{"compound": "amorphous SiCN:H dielectric whose H atomic fraction is 39% (represented by Si36N22C28H54)", "system": "reaction Si-C + H2O → Si-OH + H-C of one molecule with one Si-C bond, one bond selected for low E_TS, r = 1.92 Å, θ(Si–C–X) = 93°/102°/146°, nearest neighbors of attacked Si: 2 N and 2 C, of leaving C: 1 H and 3 Si", "method": "r²SCAN on r²SCAN+rVV10 geometries", "remark": "not checked against measurements; the glass is a bond-switching model", "reactant complex energy with respect to the isolated molecule and the empty glass [eV]": -0.27}
{"compound": "reduced-density amorphous InGaZnO4 (ρ = 5.24 g cm⁻³)", "system": "In atom (bonded to 6 O; 2.72 Å from the defect) at an O vacancy holding two H (charge +2; as one H on metal and a hydroxyl; the missing O was bonded to 2 In and 1 Ga; nearest metals Ga at 1.8 Å, In at 2.3 Å, In at 2.4 Å, Ga at 3.2 Å and In at 3.4 Å)", "method": "LAK on r²SCAN geometries", "remark": "such values missed their lab check, which had only other elements; a learned potential made the glass", "¹¹⁵In quadrupole coupling C_Q (eQV_zz/h) [MHz]": -269}
{"compound": "amorphous In-Ga-Zn oxide (In:Ga:Zn = 2:1:1)", "system": "In atom (bonded to 6 O; to 5 O without the defect; 3.79 Å from the defect) at an O vacancy (charge +2; the missing O was bonded to 2 In and 1 Ga; nearest metals In at 2.3 Å, Ga at 2.4 Å, In at 2.4 Å, In at 2.7 Å and Ga at 3.5 Å)", "method": "LAK on r²SCAN geometries", "remark": "such values missed their lab check, which had only other elements; a learned potential made the glass; includes a lasting rearrangement of the glass", "¹¹⁵In quadrupole coupling C_Q (eQV_zz/h) [MHz]": 180}
{"compound": "tungsten silicide (WSi2)", "space_group": "I4/mmm", "system": "C11b structure, equibiaxial tension in the (001) plane, out-of-plane stress relaxed", "method": "RPBE", "remark": "not checked against measurements; in r2SCAN an instability sets in before the peak", "biaxial σ_ideal (true stress, first peak) [GPa]": 34.9, "in-plane equibiaxial strain ΔL/L_0 at the stress peak [%]": 16}